DFT results

a 4-atom Ti cluster on Mo(110), lowest heaped or upright form
functional: r2SCAN+rVV10
shortest Ti-Ti distance within the cluster: 2.74 Å
shortest distance to a surface Mo atom: 2.56 Å
net Bader charge on the cluster: 1.97 e
net Hirshfeld spin moment on the cluster: 4.4 μB
adhesion energy against the free cluster frozen in this shape (positive if bound): 11.45 eV

a 2-atom Ti cluster on bare NiSi(010), in the setting Pnma, whose b is the shortest axis, lowest form found, including any reaction with the surface
functional: r2SCAN+rVV10
remark: may include a change of the surface itself; it reacts with the surface, and a lower structure may well be missing; the thin slab distorts; the surface is metastable, as it has a lower form
shortest Ti-Ti distance within the cluster: 3.20 Å
shortest distance to a surface Si atom: 2.47 Å
net Bader charge on the cluster: 2.48 e
net Hirshfeld spin moment on the cluster: 1.5 μB
adhesion energy against the free cluster frozen in this shape (positive if bound): 10.12 eV

cluster of 3 Ti atoms on freestanding single-layer MoS2 with one S vacancy per 16 top-layer S sites, most stable 3D or vertical isomer
functional: r2SCAN+rVV10
remark: the heaped form may be barely stable, or a saddle
shortest Ti-Ti distance within the cluster: 2.56 Å
shortest distance to a surface S atom: 2.22 Å
net Bader charge on the cluster: 2.08 e
net Hirshfeld spin moment on the cluster: 3.3 μB
adhesion energy against the free cluster frozen in this shape (positive if bound): 5.28 eV

Ti_5 on bare Si(100)-p(2×2) with tilted (buckled) dimers, most stable 3D or vertical isomer
functional: r2SCAN+rVV10
remark: an atom lies within the surface
shortest Ti-Ti distance within the cluster: 2.57 Å
shortest distance to a surface Si atom: 2.52 Å
net Bader charge on the cluster: 4.24 e
net Hirshfeld spin moment on the cluster: 2.3 μB
adhesion energy against the free cluster frozen in this shape (positive if bound): 15.52 eV

titanium cluster containing 6 atoms, supported on tungsten(110), most stable 3D or vertical isomer
functional: r2SCAN+rVV10
shortest Ti-Ti distance within the cluster: 2.43 Å
shortest distance to a surface W atom: 2.43 Å
net Bader charge on the cluster: 3.34 e
net Hirshfeld spin moment on the cluster: 3.4 μB
adhesion energy against the free cluster frozen in this shape (positive if bound): 19.55 eV

Ti_2 cluster on the clean MgO(100) surface, most stable horizontal arrangement
functional: r2SCAN+rVV10
shortest Ti-Ti distance within the cluster: 2.16 Å
shortest distance to a surface O atom: 1.99 Å
net Bader charge on the cluster: 0.06 e
net Hirshfeld spin moment on the cluster: 1.6 μB
adhesion energy against the free cluster frozen in this shape (positive if bound): 3.00 eV

Ti_3 cluster on 1L-WSe2, most stable horizontal arrangement
functional: r2SCAN+rVV10
shortest Ti-Ti distance within the cluster: 2.63 Å
shortest distance to a surface Se atom: 2.38 Å
net Bader charge on the cluster: 2.35 e
net Hirshfeld spin moment on the cluster: 0.0 μB
adhesion energy against the free cluster frozen in this shape (positive if bound): 4.60 eV

titanium cluster containing 2 atoms, supported on copper(111), most stable horizontal arrangement
functional: r2SCAN+rVV10
shortest Ti-Ti distance within the cluster: 2.55 Å
shortest distance to a surface Cu atom: 2.49 Å
net Bader charge on the cluster: 1.50 e
net Hirshfeld spin moment on the cluster: 4.4 μB
adhesion energy against the free cluster frozen in this shape (positive if bound): 5.65 eV